Relaxed structures from a DFT study of Bi on Al's site in GaAl7N8 (Cm)

They can include metastable forms and reference structures, such as a clean host or a free molecule. Learned potentials proposed many of the starting structures, and made any amorphous part.

A periodic cell (Al27BiGa4N32, charge +2), relaxed in r2SCAN with forces of up to 0.16 eV/Å left:
64
Lattice="-5.0094 -6.2314 -5.3961 5.0094 -6.2314 5.3961 -5.0098 -6.2314 5.3975" pbc="T T T"
Al -5.088 -7.847 -2.729
Al -2.495 -9.431 -1.787
N -4.375 -9.328 -1.842
N -4.62 -6.23 -1.791
Bi -2.502 -6.231 -1.794
N -6.912 -12.461 0.017
N -6.956 -9.324 -0.008
Ga -5.01 -9.337 -0.006
N -1.902 -9.337 -0.002
N -1.902 -3.123 -0.001
N -1.876 -6.23 0.203
Al -7.528 -10.881 0.823
N -4.384 -10.932 0.893
Al -2.503 -10.909 0.881
N 0.612 -10.875 0.932
N 0.623 -7.846 0.943
N -4.392 -7.746 0.923
N 0.623 -4.615 0.941
N 0.612 -1.584 0.932
Al -2.512 -7.854 0.983
Al -2.511 -4.608 0.984
N -6.832 -14.174 2.606
N -6.832 -10.749 2.607
Al -4.906 -14.06 2.675
N -1.951 -14.022 2.692
Al -4.908 -10.864 2.674
N -1.952 -10.9 2.692
Al -0.079 -10.844 2.667
Al -4.999 -7.774 2.714
N -1.884 -7.801 2.736
Al 0.01 -7.789 2.718
N -1.883 -4.659 2.738
Al 0.011 -4.672 2.716
N -4.405 -15.597 3.607
Al -2.514 -15.576 3.606
N -4.446 -12.462 3.557
Al -2.52 -12.461 3.592
N 0.635 -9.364 3.554
N -4.407 -9.327 3.607
Al -2.516 -9.346 3.605
Al 2.514 -9.261 3.61
N -4.367 -6.229 3.563
Al -2.48 -6.231 3.603
N 0.598 -6.23 3.598
Al 2.499 -6.23 3.587
Al -5.004 -15.577 5.397
Ga -4.903 -12.462 5.449
N -1.957 -12.461 5.398
N -1.948 -9.367 5.386
Ga -0.002 -9.355 5.39
Al -5.004 -9.345 5.398
Al 0.008 -6.231 5.393
N 3.057 -6.23 5.383
Al -0.082 -12.461 5.476
Al -2.518 -7.811 6.218
Al -2.505 -14.023 6.314
Al -2.504 -10.899 6.314
N 0.619 -10.944 6.318
N 0.626 -7.762 6.29
Al 2.507 -7.781 6.278
N -1.884 -13.995 8.093
N -1.884 -10.928 8.093
Al 0.01 -10.917 8.109
Ga -0.007 -12.461 10.785

A periodic cell (Al27BiGa4N32), relaxed in r2SCAN with forces of up to 0.11 eV/Å left:
64
Lattice="-5.0094 -6.2314 -5.3961 5.0094 -6.2314 5.3961 -5.0098 -6.2314 5.3975" pbc="T T T"
Al -5.134 -7.842 -2.712
Al -2.47 -9.41 -1.808
N -4.371 -9.329 -1.841
N -5.009 -6.238 -1.774
Bi -2.603 -6.247 -1.82
Al -2.47 -3.077 -1.808
Ga -10.006 -12.473 0.014
N -6.921 -12.473 0.026
Al 0.003 -9.361 0.012
N -6.959 -9.314 -0.022
Ga -5.011 -9.338 -0.001
N -1.903 -9.339 -0.003
N -1.903 -3.142 -0.003
Al 0.002 -3.122 0.013
N -1.826 -6.241 0.264
Al -7.493 -10.871 0.865
N -4.381 -10.945 0.875
Al -2.513 -10.906 0.865
N -4.388 -7.75 0.935
N 0.624 -10.885 0.952
N 0.615 -7.866 0.953
Al -2.488 -7.825 0.981
Al -2.489 -4.657 0.981
N 0.615 -4.617 0.953
N 0.623 -1.598 0.953
N -6.744 -14.277 2.561
N -6.746 -10.678 2.564
Al -4.894 -14.067 2.681
N -2.004 -14.092 2.655
Al -4.894 -10.881 2.681
N -2.003 -10.853 2.655
Al -0.123 -10.87 2.683
Al -5.009 -7.791 2.72
Al 0.003 -7.806 2.722
Al 0.002 -4.676 2.721
N -1.888 -7.814 2.76
N -1.888 -4.67 2.759
N -4.405 -15.624 3.628
Al -2.532 -15.599 3.609
N -4.362 -12.473 3.554
Al -2.37 -12.472 3.6
N 0.638 -9.383 3.555
N -4.405 -9.324 3.628
Al -2.532 -9.347 3.609
N -4.371 -6.242 3.57
Al -2.482 -6.241 3.615
N 0.59 -6.241 3.601
Al 2.492 -6.243 3.605
Ga -4.91 -12.473 5.426
N -1.951 -9.403 5.374
Ga -0.002 -9.377 5.395
Al -0.005 -6.242 5.397
N 3.07 -6.241 5.396
N -2.014 -12.474 5.479
Al -0.13 -12.473 5.473
Al -2.522 -14.042 6.342
N 0.62 -10.965 6.332
Al -2.523 -10.906 6.341
Al -2.485 -7.846 6.26
N 0.628 -7.77 6.271
Al 2.495 -7.808 6.262
N -1.892 -13.992 8.118
N -1.893 -10.957 8.118
Al 0 -10.925 8.117

A periodic cell (Al27BiGa4N32, charge -2), relaxed in r2SCAN with forces of up to 0.52 eV/Å left:
64
Lattice="-5.0094 -6.2314 -5.3961 5.0094 -6.2314 5.3961 -5.0098 -6.2314 5.3975" pbc="T T T"
Al -5.146 -7.876 -2.695
N -4.427 -9.392 -1.849
Al -2.501 -9.282 -1.789
Al -2.442 -3.121 -1.846
Bi -2.783 -6.507 -1.657
N -6.973 -9.301 -0.064
Ga -9.987 -12.469 0.014
Ga -5.034 -9.362 0.009
N -1.856 -9.365 0.002
N -1.88 -3.131 -0.019
N -1.738 -6.19 0.328
N -4.332 -10.96 0.841
Al -7.459 -10.869 0.902
Al -2.482 -10.9 0.856
N 0.643 -10.888 0.936
N 0.631 -7.862 0.934
Al -2.508 -7.799 0.872
N -4.435 -7.782 0.972
Al -2.474 -4.647 0.95
N 0.64 -4.606 0.952
N 0.638 -1.592 0.963
N -6.608 -10.485 2.439
N -6.671 -14.283 2.468
N -2.013 -14.116 2.614
N -1.976 -10.823 2.628
Al -4.867 -14.034 2.653
Al -4.882 -10.864 2.662
Al -0.073 -10.898 2.685
Al -5.039 -7.822 2.741
N -1.89 -7.803 2.708
Al 0 -7.813 2.69
N -1.905 -4.671 2.739
Al -0.016 -4.701 2.698
N -4.293 -12.459 3.54
N 0.644 -9.38 3.538
N -4.396 -15.612 3.604
Al -2.533 -15.601 3.584
Al -2.277 -12.463 3.594
N -0.191 -12.489 3.626
Al -2.504 -9.332 3.577
N 0.588 -6.251 3.578
N -4.379 -6.241 3.565
Al -2.487 -6.246 3.58
Al 2.491 -6.203 3.602
N -4.356 -9.311 3.654
N -1.927 -9.392 5.348
Al -4.981 -15.593 5.396
Ga -4.877 -12.456 5.394
Al -4.983 -9.354 5.407
Ga 0.011 -9.378 5.372
N -1.894 -6.23 5.381
Al 0.011 -6.239 5.376
N 3.096 -6.238 5.388
N -2.025 -12.461 5.524
Al -0.148 -12.505 5.486
Al -2.456 -7.821 6.242
N 0.657 -7.773 6.231
Al 2.512 -7.806 6.23
N 0.62 -10.972 6.317
Al -2.511 -14.051 6.354
Al -2.509 -10.876 6.355
N -1.914 -13.95 8.142
N -1.904 -10.899 8.139
Al -0.014 -10.912 8.114

A periodic cell (Al27BiGa4N32, charge -2, atomic moments summing to 1.3 μB), relaxed in r2SCAN with forces of up to 0.19 eV/Å left:
64
Lattice="-5.0094 -6.2314 -5.3961 5.0094 -6.2314 5.3961 -5.0098 -6.2314 5.3975" pbc="T T T"
Al -5.13 -7.844 -2.725
N -4.388 -9.346 -1.856
Al -7.528 -9.379 -1.8
Al -2.466 -9.334 -1.817
Bi -2.852 -6.239 -1.806
Al -2.464 -3.143 -1.819
N -6.95 -9.327 -0.034
Ga -5.011 -9.347 -0.009
N -1.881 -9.338 -0.012
N -1.881 -3.14 -0.013
N -1.705 -6.24 0.341
N -4.35 -10.947 0.845
Al -2.495 -10.893 0.845
Al -7.479 -10.902 0.903
N 0.618 -10.878 0.926
N 0.646 -7.873 0.943
N -4.402 -7.761 0.942
Al -2.479 -7.792 0.92
Al -2.476 -4.687 0.92
N 0.648 -4.603 0.945
N 0.618 -1.602 0.927
N -6.651 -14.327 2.51
N -6.65 -10.613 2.508
N -2.007 -14.128 2.623
N -2.007 -10.813 2.623
Al -4.865 -14.05 2.668
Al -4.865 -10.889 2.669
Al -0.121 -10.864 2.67
Al -5.015 -7.804 2.725
N -1.89 -7.807 2.733
Al -0.002 -7.798 2.692
N -1.89 -4.671 2.735
Al -0.001 -4.682 2.693
N -4.282 -12.47 3.545
N 0.622 -9.363 3.54
N -4.378 -15.621 3.625
Al -2.28 -12.471 3.595
N -0.236 -12.47 3.605
N -4.376 -9.319 3.626
Al -2.517 -9.329 3.596
N -4.372 -6.239 3.564
Al -2.478 -6.24 3.588
N 0.595 -6.24 3.578
Al 2.498 -6.239 3.598
Al -4.99 -15.582 5.394
Ga -4.873 -12.468 5.402
Al -4.991 -9.36 5.393
N -1.941 -9.381 5.363
Ga -0.001 -9.364 5.387
Ga -4.986 -6.24 5.405
N -1.89 -6.24 5.384
Al 0.011 -6.239 5.377
N 3.085 -6.24 5.389
N -2.01 -12.47 5.527
Al -0.119 -12.47 5.464
N 0.659 -7.763 6.24
Al 2.513 -7.817 6.241
Al -2.504 -14.057 6.349
N 0.609 -10.949 6.338
Al -2.47 -7.808 6.301
Al -2.502 -10.884 6.351
N -1.896 -13.998 8.135
N -1.895 -10.941 8.137
Al -0.005 -10.906 8.12

A periodic cell (Al27BiGa4N32, charge -4), relaxed in r2SCAN with forces of up to 0.28 eV/Å left:
64
Lattice="-5.0094 -6.2314 -5.3961 5.0094 -6.2314 5.3961 -5.0098 -6.2314 5.3975" pbc="T T T"
Al -5.094 -7.828 -2.71
N -4.425 -9.373 -1.851
Al -7.523 -9.37 -1.801
Al -2.491 -9.256 -1.813
Bi -2.959 -6.228 -1.75
Al -2.491 -3.203 -1.812
Ga -9.999 -12.462 0.005
Ga -5.038 -9.356 0.009
N -6.964 -9.323 -0.044
N -1.879 -9.326 -0.009
N -1.878 -3.134 -0.008
N -1.588 -6.231 0.514
N -4.327 -10.954 0.83
Al -2.484 -10.876 0.844
N 0.595 -10.861 0.911
N 0.68 -7.882 0.949
Al -2.501 -7.747 0.866
Al -2.499 -4.714 0.865
N 0.68 -4.579 0.949
N 0.598 -1.598 0.911
Al -7.491 -10.916 0.951
N -4.438 -7.776 0.977
N -6.568 -14.443 2.435
N -6.569 -10.475 2.433
N -1.998 -14.123 2.619
N -2.003 -10.798 2.618
Al -4.855 -14.055 2.66
Al -4.858 -10.87 2.662
Al -0.094 -10.859 2.682
Al -5.05 -7.825 2.748
N -1.923 -7.807 2.734
Al -0.04 -7.773 2.666
N -1.923 -4.654 2.733
Al -0.04 -4.688 2.667
N -4.265 -12.463 3.54
N 0.583 -9.322 3.544
N -4.359 -15.61 3.647
Al -2.269 -12.461 3.602
N -0.308 -12.456 3.613
N -4.361 -9.314 3.649
Al -2.516 -9.32 3.596
N -4.392 -6.231 3.561
Al -2.494 -6.23 3.575
N 0.569 -6.23 3.57
Al 2.473 -6.229 3.61
Al -4.992 -15.56 5.395
Ga -4.845 -12.462 5.409
Al -4.991 -9.362 5.397
N -1.952 -9.37 5.353
Ga -0.025 -9.339 5.404
N -1.897 -6.23 5.379
Al 0.003 -6.231 5.372
N 3.085 -6.23 5.396
Al -0.085 -12.462 5.468
N -2.001 -12.463 5.557
Al 2.529 -7.815 6.242
N 0.685 -7.741 6.225
Al -2.479 -7.776 6.346
Al -2.481 -14.063 6.375
Al -2.48 -10.863 6.374
N 0.574 -10.917 6.373
Al -0.037 -10.869 8.144
N -1.924 -13.987 8.177
N -1.922 -10.934 8.175

A periodic cell (Al27BiGa4N32, charge -3, atomic moments summing to 0.6 μB), relaxed in r2SCAN with forces of up to 0.40 eV/Å left:
64
Lattice="-5.0094 -6.2314 -5.3961 5.0094 -6.2314 5.3961 -5.0098 -6.2314 5.3975" pbc="T T T"
Al -5.121 -7.854 -2.703
N -4.43 -9.387 -1.852
Al -7.532 -9.378 -1.816
Al -2.501 -9.258 -1.8
Al -2.462 -3.17 -1.832
Bi -2.921 -6.349 -1.686
N -6.967 -9.316 -0.064
Ga -9.988 -12.473 0.011
Ga -5.034 -9.367 0.008
N -1.863 -9.347 -0.006
N -1.875 -3.141 -0.016
N -1.664 -6.226 0.376
N -4.324 -10.965 0.83
Al -2.479 -10.892 0.844
Al -7.465 -10.891 0.912
N 0.631 -10.883 0.929
N 0.656 -7.878 0.942
Al -2.507 -7.782 0.867
Al -2.481 -4.689 0.906
N 0.625 -1.602 0.938
N -4.439 -7.787 0.977
N 0.661 -4.6 0.951
N -6.58 -10.482 2.423
N -6.621 -14.34 2.467
N -2.008 -14.131 2.609
N -1.993 -10.808 2.618
Al -4.858 -14.045 2.656
Al -4.861 -10.872 2.657
Al -0.089 -10.881 2.682
Al -5.046 -7.831 2.745
N -1.899 -7.806 2.713
Al -0.011 -7.804 2.682
N -1.909 -4.675 2.726
Al -0.021 -4.699 2.685
N -4.27 -12.464 3.538
N 0.619 -9.36 3.541
N -4.378 -15.616 3.623
Al -2.269 -12.467 3.592
N -0.273 -12.472 3.609
Al -2.506 -9.327 3.586
N -4.384 -6.242 3.563
Al -2.489 -6.245 3.573
N 0.582 -6.248 3.572
Al 2.486 -6.217 3.604
N -4.354 -9.317 3.651
Al -4.982 -15.586 5.395
Ga -4.849 -12.467 5.398
Al -4.983 -9.364 5.401
N -1.935 -9.384 5.352
Ga -0.001 -9.365 5.387
N -1.894 -6.237 5.375
Al 0.01 -6.241 5.372
N 3.096 -6.238 5.389
N -2.012 -12.467 5.541
Al -0.112 -12.488 5.471
N 0.674 -7.762 6.225
Al 2.523 -7.816 6.229
N 0.6 -10.949 6.349
Al -2.46 -7.807 6.292
Al -2.494 -14.064 6.362
Al -2.492 -10.875 6.364
Al -0.025 -10.897 8.13
N -1.92 -13.973 8.159
N -1.913 -10.911 8.157

A periodic cell (Al27BiGa4N32, charge -1, atomic moments summing to 0.7 μB), relaxed in r2SCAN with forces of up to 0.17 eV/Å left:
64
Lattice="-5.0094 -6.2314 -5.3961 5.0094 -6.2314 5.3961 -5.0098 -6.2314 5.3975" pbc="T T T"
Al -5.145 -7.858 -2.715
N -4.393 -9.354 -1.855
Al -2.475 -9.34 -1.808
Al -2.449 -3.108 -1.831
Bi -2.712 -6.403 -1.731
Ga -9.995 -12.467 0.01
N -6.955 -9.313 -0.037
Ga -5.01 -9.342 -0.007
N -1.873 -9.348 -0.008
N -1.886 -3.13 -0.015
N -1.764 -6.2 0.295
Al -7.469 -10.876 0.891
N -4.36 -10.944 0.856
Al -2.499 -10.897 0.854
N 0.636 -10.885 0.936
N 0.625 -7.859 0.938
N -4.406 -7.759 0.946
Al -2.489 -7.802 0.917
N 0.633 -4.607 0.947
N 0.635 -1.591 0.949
Al -2.474 -4.644 0.962
N -6.691 -14.281 2.494
N -6.692 -10.641 2.533
N -2.008 -14.112 2.627
N -1.99 -10.827 2.63
Al -4.867 -14.045 2.66
Al -4.892 -10.884 2.673
Al -0.103 -10.877 2.674
Al -5.015 -7.799 2.725
N -1.886 -7.802 2.722
Al 0.006 -7.807 2.7
N -1.89 -4.669 2.746
Al 0 -4.686 2.703
N -4.306 -12.467 3.545
N 0.645 -9.38 3.54
N -4.395 -15.616 3.611
Al -2.528 -15.601 3.598
Al -2.293 -12.465 3.592
N -0.141 -12.476 3.615
N -4.382 -9.318 3.628
Al -2.518 -9.334 3.582
N -4.372 -6.238 3.566
Al -2.48 -6.241 3.594
N 0.597 -6.244 3.582
Al 2.5 -6.224 3.595
N -1.934 -9.396 5.349
Al -4.988 -15.59 5.397
Ga -4.882 -12.459 5.401
Al -4.991 -9.351 5.4
Ga 0.009 -9.374 5.374
N -1.896 -6.234 5.393
Al 0.01 -6.236 5.381
N 3.085 -6.235 5.386
N -2.017 -12.466 5.508
Al -0.14 -12.483 5.474
Al -2.463 -7.831 6.24
N 0.647 -7.77 6.241
Al 2.506 -7.805 6.24
Al -2.516 -14.046 6.343
N 0.624 -10.962 6.317
Al -2.512 -10.888 6.342
N -1.896 -13.98 8.123
N -1.892 -10.923 8.123
Al -0.001 -10.916 8.11

A periodic cell (Al27BiGa4N32, charge +1, atomic moments summing to 0.7 μB), relaxed in r2SCAN with forces of up to 0.13 eV/Å left:
64
Lattice="-5.0094 -6.2314 -5.3961 5.0094 -6.2314 5.3961 -5.0098 -6.2314 5.3975" pbc="T T T"
Al -5.102 -7.846 -2.717
Al -2.489 -9.434 -1.795
N -4.378 -9.338 -1.839
N -4.737 -6.242 -1.783
Bi -2.523 -6.242 -1.792
N -6.919 -12.473 0.026
Al 0.001 -9.357 0.009
N -6.96 -9.322 -0.017
Ga -5.013 -9.345 -0.002
N -1.906 -9.346 0.003
N -1.906 -3.137 0.003
Al 0.002 -3.127 0.009
Ga 0 -0.01 0.003
N -1.857 -6.242 0.276
Al -7.517 -10.877 0.841
N -4.382 -10.944 0.89
Al -2.508 -10.917 0.88
N 0.612 -10.884 0.94
N 0.622 -7.86 0.95
N -4.396 -7.757 0.933
N 0.622 -4.625 0.95
N 0.612 -1.6 0.94
Al -2.507 -7.849 0.992
Al -2.507 -4.635 0.992
N -6.799 -14.256 2.572
N -6.799 -10.691 2.572
Al -4.919 -14.077 2.676
N -1.971 -14.045 2.685
Al -4.919 -10.871 2.676
N -1.971 -10.901 2.685
Al -0.092 -10.869 2.679
Al -5.006 -7.787 2.721
Al 0.004 -7.804 2.721
Al 0.004 -4.68 2.721
N -1.889 -7.82 2.756
N -1.889 -4.664 2.756
N -4.407 -15.613 3.619
Al -2.524 -15.586 3.609
N -4.437 -12.473 3.558
Al -2.504 -12.473 3.598
Al -2.525 -9.36 3.609
N 0.631 -9.377 3.557
N -4.408 -9.333 3.619
Al 2.52 -9.281 3.602
N -4.369 -6.242 3.57
Al -2.481 -6.242 3.612
N 0.589 -6.242 3.603
Al 2.49 -6.242 3.6
N -1.978 -12.473 5.42
N -1.951 -9.394 5.379
Ga -0.004 -9.371 5.394
Al -0.001 -6.242 5.399
N 3.06 -6.242 5.391
Ga -4.923 -12.473 5.451
Al -0.095 -12.474 5.47
Al -2.508 -7.839 6.236
Al -2.51 -14.036 6.326
N 0.613 -10.959 6.33
Al -2.51 -10.911 6.327
N 0.627 -7.771 6.287
Al 2.502 -7.799 6.276
N -1.89 -13.992 8.106
N -1.89 -10.954 8.106
Al 0.003 -10.928 8.117

A periodic cell (Al27BiGa4N32, charge +2), relaxed in r2SCAN with forces of up to 0.13 eV/Å left:
64
Lattice="-5.0094 -6.2314 -5.3961 5.0094 -6.2314 5.3961 -5.0098 -6.2314 5.3975" pbc="T T T"
Al -5.005 -7.779 -2.701
N -4.373 -9.341 -1.872
Al -2.488 -9.355 -1.826
N -4.416 -6.222 -1.797
Al -2.527 -6.289 -1.725
N -6.893 -9.185 -0.098
Ga -4.909 -9.305 -0.031
N -1.954 -9.346 -0.008
Al -0.073 -9.289 -0.037
N -1.945 -6.239 0.035
Ga 0.004 -6.229 0.011
N -1.888 -3.105 0.038
Al 0.013 -3.117 0.016
Bi -7.498 -10.906 0.916
N -4.46 -10.937 0.924
Al -2.53 -10.899 0.905
N 0.411 -10.871 0.922
Al -2.502 -7.793 0.919
N 0.625 -7.841 0.917
N -4.385 -7.736 0.935
Al -2.493 -4.668 0.914
N 0.622 -4.641 0.924
N 0.623 -1.573 0.92
N -6.906 -14.004 2.7
Al -5.006 -14.016 2.7
N -1.886 -14.003 2.693
N -1.95 -10.9 2.702
Al -5.007 -7.79 2.703
N -1.883 -7.814 2.693
Al 0.01 -7.802 2.693
N -1.898 -4.669 2.717
Al 0.005 -4.674 2.694
Al -4.909 -10.905 2.756
Al -0.076 -10.903 2.771
N -6.836 -10.908 2.905
Al -2.529 -15.55 3.509
Al -2.501 -6.26 3.51
N -4.419 -15.579 3.603
N -4.374 -12.483 3.574
Al -2.49 -12.47 3.608
N 0.631 -9.358 3.554
N -4.408 -9.327 3.616
Al -2.515 -9.338 3.604
N -4.385 -6.228 3.562
N 0.602 -6.238 3.568
Al 2.494 -6.221 3.567
Al 2.51 -9.286 3.675
N -1.832 -6.389 5.303
N -1.89 -12.442 5.395
Al 0.009 -12.449 5.412
N -1.946 -9.368 5.39
Ga 0.003 -9.36 5.407
Al 0.102 -6.272 5.368
Ga 4.926 -6.292 5.353
N 2.994 -6.228 5.385
Al -2.509 -13.933 6.318
Al -2.498 -10.909 6.3
N 0.632 -10.937 6.327
Al -2.508 -7.869 6.319
N 0.624 -7.775 6.328
Al 2.505 -7.79 6.315
N -1.897 -14.025 8.097
N -1.89 -10.908 8.089
Al 0.002 -10.904 8.093

A periodic cell (Al27BiGa4N32), relaxed in r2SCAN with forces of up to 0.14 eV/Å left:
64
Lattice="-5.0094 -6.2314 -5.3961 5.0094 -6.2314 5.3961 -5.0098 -6.2314 5.3975" pbc="T T T"
Al -4.998 -7.777 -2.699
N -4.384 -9.351 -1.88
Al -2.508 -9.347 -1.841
N -4.413 -6.22 -1.79
Al -2.5 -6.254 -1.72
Al -2.473 -3.097 -1.71
N -6.861 -9.148 -0.123
Ga -4.934 -9.34 -0.017
N -2.007 -9.306 -0.047
Al -0.118 -9.3 -0.031
Al -5.006 -6.231 0.02
Ga -0.012 -6.242 0.016
Al 0.006 -3.116 0.02
N -1.959 -6.254 0.067
N -1.892 -3.098 0.073
Bi -7.587 -10.964 0.936
N -4.398 -10.955 0.931
Al -2.426 -10.901 0.909
N 0.081 -10.861 0.923
N 0.625 -7.852 0.916
Al -2.532 -7.804 0.917
N -4.402 -7.745 0.944
Al -2.494 -4.673 0.925
N 0.612 -4.647 0.924
N 0.634 -1.575 0.92
N -6.912 -14.001 2.696
Al -5.012 -14.024 2.708
N -1.879 -13.992 2.687
N -1.885 -7.853 2.663
Al -5.011 -7.797 2.71
Al 0.008 -7.818 2.693
N -1.905 -4.679 2.723
Al -0.006 -4.682 2.697
Al -4.906 -10.912 2.762
N -2.001 -10.912 2.767
Al -0.119 -10.907 2.763
N -6.752 -10.907 3.038
Al -2.508 -15.546 3.544
Al -2.469 -6.295 3.535
N 0.612 -6.243 3.546
N -4.418 -15.584 3.61
N -4.37 -12.508 3.59
Al -2.498 -12.488 3.635
N 0.634 -9.371 3.564
N -4.399 -9.315 3.63
Al -2.522 -9.34 3.627
N -4.374 -6.238 3.567
Al 2.488 -6.238 3.559
N -1.741 -6.516 5.228
N -1.894 -12.445 5.42
N -1.95 -9.404 5.412
Ga -0.003 -9.362 5.413
Al 0.106 -6.284 5.367
N 2.958 -6.27 5.362
Ga 4.904 -6.284 5.363
Al -2.494 -13.978 6.305
Al -2.507 -10.926 6.316
N 0.629 -10.948 6.332
Al -2.479 -7.853 6.288
N 0.63 -7.793 6.348
Al 2.497 -7.794 6.327
N -1.9 -14.039 8.103
N -1.883 -10.914 8.1
Al 0.014 -10.912 8.106

A periodic cell (Al27BiGa4N32, charge -2), relaxed in r2SCAN with forces of up to 0.28 eV/Å left:
64
Lattice="-5.0094 -6.2314 -5.3961 5.0094 -6.2314 5.3961 -5.0098 -6.2314 5.3975" pbc="T T T"
Al -5.031 -7.81 -2.682
N -4.335 -9.376 -1.913
Al -7.47 -9.303 -1.828
Al -2.481 -9.346 -1.84
Al -2.522 -6.235 -1.847
Al -2.449 -3.103 -1.76
N -4.468 -6.264 -1.744
N -6.677 -8.899 -0.279
N -1.98 -9.263 -0.068
Ga -4.916 -9.328 -0.025
Al -0.078 -9.338 -0.026
Al -5.036 -6.265 0.043
N -1.958 -6.242 0.003
N -1.906 -3.113 0.036
Al -0.008 -3.142 0
N -4.308 -10.938 0.911
Al -2.281 -10.899 0.905
N -0.192 -10.909 0.927
N 0.638 -7.858 0.898
Al -2.506 -7.78 0.89
Al -2.499 -4.683 0.888
N 0.605 -4.665 0.901
N 0.583 -1.63 0.914
Bi -7.761 -11.139 1.042
N -4.35 -7.731 0.976
N -1.904 -13.975 2.617
N -6.858 -14.043 2.709
Al -4.983 -14.037 2.701
Al -4.86 -10.902 2.723
Al -4.987 -7.798 2.708
N -1.863 -7.834 2.654
Al 0.025 -7.829 2.673
N -1.888 -4.67 2.68
Al 0.009 -4.684 2.678
Al -0.144 -10.955 2.779
N -2.02 -10.898 2.831
N -6.675 -10.874 3.039
N 0.64 -9.394 3.549
Al -2.437 -6.264 3.538
N 0.631 -6.251 3.513
Al 2.498 -6.245 3.525
N -4.385 -15.597 3.606
N -4.352 -12.513 3.575
Al -2.485 -12.499 3.65
N -4.377 -9.304 3.63
Al -2.51 -9.313 3.645
N -4.356 -6.238 3.585
N -1.684 -6.49 5.188
N 2.942 -6.311 5.309
Ga -5.024 -12.489 5.38
N -1.915 -12.384 5.449
Ga -0.02 -9.357 5.41
N -1.959 -9.337 5.438
Ga 4.878 -6.333 5.373
Al 0.138 -6.248 5.356
Al -2.457 -14.007 6.259
Al -2.511 -10.878 6.316
N 0.622 -10.945 6.326
N 0.628 -7.795 6.323
Al 2.485 -7.808 6.283
Al -2.506 -7.733 6.326
N -1.877 -14.033 8.08
N -1.862 -10.915 8.096
Al 0.033 -10.915 8.109

A periodic cell (Al27BiGa4N32, charge -2, atomic moments summing to 1.3 μB), relaxed in r2SCAN with forces of up to 0.27 eV/Å left:
64
Lattice="-5.0094 -6.2314 -5.3961 5.0094 -6.2314 5.3961 -5.0098 -6.2314 5.3975" pbc="T T T"
Al -5.002 -7.791 -2.705
N -4.352 -9.36 -1.911
Al -2.493 -9.335 -1.859
Al -7.487 -9.336 -1.821
N -4.431 -6.237 -1.777
Al -2.491 -6.223 -1.802
Al -2.458 -3.141 -1.792
N -6.728 -9.065 -0.189
N -2.017 -9.248 -0.082
Ga -4.885 -9.353 -0.022
Al -0.128 -9.302 -0.04
Al -5.011 -6.247 0.027
N -1.957 -6.241 0.026
Ga -0.014 -6.242 -0.016
N -1.895 -3.114 0.033
Bi -7.869 -10.94 0.931
N -4.289 -10.947 0.916
Al -2.284 -10.903 0.904
N -0.254 -10.875 0.917
Al -2.52 -7.775 0.904
N 0.618 -7.844 0.899
N -4.373 -7.739 0.948
Al -2.494 -4.675 0.895
N 0.615 -4.656 0.901
N 0.614 -1.597 0.904
N -6.884 -14.01 2.69
Al -4.993 -14.026 2.698
N -1.877 -14.001 2.661
Al -4.853 -10.916 2.729
Al -4.995 -7.802 2.696
N -1.878 -7.828 2.659
Al 0.011 -7.815 2.687
N -1.886 -4.677 2.684
Al 0.009 -4.681 2.678
N -2.01 -10.906 2.839
Al -0.122 -10.912 2.766
N -6.645 -10.92 3.049
Al 2.505 -6.253 3.536
N 0.639 -6.238 3.515
N -4.408 -15.587 3.599
N -4.34 -12.526 3.583
Al -2.48 -12.503 3.645
N 0.625 -9.366 3.576
N -4.371 -9.302 3.62
Al -2.505 -9.318 3.643
Al -2.446 -6.255 3.585
N -4.369 -6.246 3.552
N -1.643 -6.532 5.21
N 2.951 -6.321 5.32
N -1.896 -12.442 5.44
Al -5.008 -9.361 5.388
N -1.954 -9.371 5.438
Ga -0.014 -9.344 5.416
Al 0.152 -6.264 5.368
Ga 4.906 -6.296 5.351
Al -2.477 -14.036 6.289
Al -2.503 -10.913 6.307
N 0.626 -10.943 6.324
Al -2.477 -7.766 6.29
N 0.653 -7.802 6.347
Al 2.507 -7.817 6.301
N -1.878 -14.04 8.087
N -1.87 -10.914 8.092
Al 0.026 -10.915 8.103

A periodic cell (Al27BiGa4N32, charge -4), relaxed in r2SCAN with forces of up to 0.26 eV/Å left:
64
Lattice="-5.0094 -6.2314 -5.3961 5.0094 -6.2314 5.3961 -5.0098 -6.2314 5.3975" pbc="T T T"
Al -5.042 -7.826 -2.689
N -4.353 -9.372 -1.855
Al -2.442 -3.201 -1.919
Al -2.488 -9.339 -1.757
N -4.42 -6.28 -1.758
Al -2.494 -6.278 -1.748
N -1.915 -3.136 -0.06
Al -4.927 -12.463 0.033
Ga -4.987 -9.436 0.041
Al -0.016 -9.363 0.013
N -1.93 -9.294 0
Al -5.053 -6.286 0.049
Ga -0.025 -6.239 0.005
Al -0.024 -3.118 -0.006
Ga -0.028 -0.059 -0.018
N -1.968 -6.295 0.064
Bi -7.345 -10.373 0.549
Al -2.491 -4.689 0.85
N 0.584 -4.624 0.934
N 0.647 -1.612 0.923
N -4.126 -11.06 1.009
Al -2.199 -10.977 0.989
N -0.103 -10.944 0.974
N -4.375 -7.784 0.963
Al -2.511 -7.827 0.957
N 0.589 -7.805 0.956
N -1.866 -13.996 2.415
N -1.888 -4.683 2.618
N -6.903 -14.04 2.726
Al -5.001 -14.026 2.694
Al -4.868 -10.99 2.744
Al -4.991 -7.814 2.713
N -1.893 -7.835 2.729
Al -0.008 -7.818 2.725
Al -0.016 -4.671 2.714
Al -0.083 -10.957 2.785
N -1.947 -10.982 2.926
N -6.686 -11.046 3.04
Al -2.519 -15.513 3.435
N -4.454 -15.586 3.556
N -4.303 -12.574 3.633
N 0.638 -9.385 3.561
N -4.384 -9.342 3.627
N -4.356 -6.243 3.555
Al -2.451 -6.207 3.649
N 0.605 -6.234 3.567
Al 2.494 -6.221 3.562
Al -2.503 -9.381 3.665
Al -2.402 -12.712 3.774
N -1.859 -14.503 4.784
N -1.742 -6.502 5.325
N 3.036 -6.307 5.283
Ga -0.011 -9.376 5.402
N -1.948 -9.337 5.453
N -1.884 -12.228 5.579
Al 2.483 -7.81 6.156
Al -2.513 -13.856 6.329
N 0.638 -10.96 6.32
Al -2.477 -7.786 6.328
N 0.626 -7.816 6.313
Al -2.54 -10.797 6.385
N -1.871 -13.987 8.116
N -1.888 -10.877 8.146
Al 0.012 -10.921 8.097
